ωB97X-D3(BJ) predicts that gaseous ZrCl3(SMe) (name: trichloro(methanethiolato)zirconium) has a θ_max(Cl–Zr–S) of 110 °.
DFT-r2SCAN predicts that a freestanding 0.56 nm (10-10) film of hexagonal molybdenum phosphide (P-6m2) (P-terminated upper face, dissimilar lower face, 4 atomic layers, I ∥ [1-210] at 300 K) (remark: not checked against measurements) has a width-normalized ballistic conductance at ΔEF = -0.2 eV of 4.21 G₀/nm, a width-normalized ballistic conductance at ΔEF = -0.1 eV of 3.72 G₀/nm, a width-normalized ballistic conductance at ΔEF = +0.1 eV of 3.61 G₀/nm and a width-normalized ballistic conductance at ΔEF = +0.2 eV of 3.98 G₀/nm.
r2SCAN+rVV10 gives a vacuum-separated ZrO2 (110) slab containing 6 cation planes and constructed from the tetragonal structure (space group P42/nmc) (indexed with a = 3.6 Å, b = 3.6 Å, c = 5.2 Å, clean slab biaxially strained by -1.5%) (remark: not checked against measurements; it may have no barrier to the lower form; only metastable) a d_1,2 (cation layers numbered from the surface, mean of both surfaces) of 2.624 Å, a d_2,3 (cation layers numbered from the surface, mean of both surfaces) of 2.584 Å and a d_3,4 (cation layers numbered from the surface, mean of both surfaces) of 2.574 Å.
optB88-vdW//rev-vdW-DF2 gives the reaction W(N(CH3)2)* + H* → W* + HN(CH3)2* on Si-terminated tetragonal WSi2(112) (remark: this method puts whole depositions too far uphill) a reaction energy with each species adsorbed separately of 1.13 eV.